## low-density a-InGaZnO4 model with ρ = 5.53 g·cm⁻³, O atom (neighbours Ga at 1.85 Å (which has 4 O), Zn at 1.92 Å (4 O), In at 2.14 Å (5 O), Zn at 2.42 Å (3 O); 2.54 Å from the defect) at an O vacancy (charge 0; the missing O was bonded to 1 Ga and 2 Zn; nearest metals Zn at 1.7 Å, Ga at 1.9 Å, Zn at 2.5 Å, Zn at 3.3 Å and Ga at 3.8 Å)
LAK with a full core hole on r2SCAN geometries results
remark: such values missed their lab check; a learned potential made the glass; it may ionize in a larger cell
shift of the onset of the O K-edge absorption (relative to the same atom without the defect): -0.12 eV
shift of the centroid of the O K-edge absorption (relative to the same atom without the defect): -0.05 eV